ordered Zr0.5Ti0.5Si(010) surface in No. 26, d_slab = 5.1 Å
functional: PET-OMat-S (machine-learned potential)
surface formation energy: 2.1 J/m2

NbSbF in R3m, (11-20) surface, 6.1 Å film
functional: PET-MAD-S 1.6 (machine-learned potential)
surface formation energy: 0.4 J/m2